Compound  System  Functional  Remark  Reactive adsorption energy from the gas (negative if exothermic) [eV]
CF$_2$ on rutile SnO$_2$(110) with a fluorinated surface of 4.7 terminal and 4.7 bridging F per nm²  coverage 0.78 per nm², reacted: CF4 (with F2 from the surface, unbound)  rev-vdW-DF2//r²SCAN+rVV10  not checked against measurements; electrons probably enter the slab's conduction band, so it's sensitive to the cell and method; depends on the slab's thickness; other products may be lower  -1.77